Within DD-PBE0 on HSE06 geometries, a nearest-neighbor Y(Hf)–Ta(Hf) pair in monoclinic hafnium(IV) oxide (charge +1, spin 1/2, about C1 symmetry, nucleus: O with 1 Ta at 1.90 Å, 1 Hf at 2.18 Å and 1 Y at 2.21 Å, 2.88 Å from the atom with the most spin) is found to have an isotropic part of the ¹⁷O hyperfine tensor of -3.42 MHz, an electron–nuclear dipolar coupling constant T for ¹⁷O (A∥ = A_iso + 2T) of -3.40 MHz, an oxygen-17 quadrupole coupling constant (QCC) of -0.84 MHz and a site spin magnetisation (Voronoi-cell integration) of 0.018 electrons.

Within PBEsol (partly with r²SCAN force constants) + T-matrix and Boltzmann transport, the point defect Re(C) in β-carborundum (Q = +1 e, N_unpaired = 2, off-site relaxation of Re, free-carrier scattering omitted, N_defect = 1 x 10^20 cm^-3, at 300 K within the RTA) (remark: the same calculation in r2SCAN missed its lab check on dopants that give free carriers; the defect's scattering is probably a little low; leaves out scattering by the defect's spin or reorientation; from a small supercell, whose images affect the defect strongly) is found to have a cut-off frequency below which phonon modes account for 50% of the lattice heat conduction of 2.9 THz and a mean free path below which phonons carry 50% of the heat of 120 nm.